Simulation summary

[LAK on r²SCAN geometries] low-density amorphous structure of InGaZnO4 at 5.24 grams per cubic centimetre, O atom (bonded to 1 In, 1 Ga and 2 Zn at 1.90 to 2.15 Å), melt-quench model no. 3, without defects (remark: such values missed their lab check; a learned potential made the glass): ¹⁷O quadrupolar coupling constant C_Q = 1.53 MHz